Crystal, Space group, Functional, Result
CsRb₂Au₃Bi₂, "P6₃/mmc, hexagonal", r²SCAN+rVV10, net spin moment 0.00 Bohr magnetons per atom
TlCdO₂Cl, "C2/m, monoclinic", HSE06 hybrid DFT, volume 18.5 Å³ per atom
CsNiI₃, "Pm3̄m, cubic", r²SCAN+rVV10, lowest zone-centre optical mode frequency 52 1/cm; maximum zone-center phonon frequency without the nonanalytic correction 105 1/cm
Rb₃ScBr₄Cl₂, "C2/c, monoclinic", DFT (PBE), ΔE_f -1.90 eV per atom
KSr3SnCl3, Pm-3m, HSEsol, calculated E_gap 0.57 eV
Ni₂Zn₂B, "C2/m, monoclinic", r2SCAN meta-GGA, mass per unit volume 8.05 g/cm^3; energy above the convex hull of competing phases 17 meV/atom; atomization energy per atom 3.92 eV per atom; density of states at the Fermi level 0.29 per eV per atom
SrSiH2, Pnma, HSE06 hybrid DFT, calculated E_gap 0.13 eV
Na₄ReN₃, "Cc, monoclinic", r2SCAN meta-GGA, net spin moment 0.00 Bohr magnetons per atom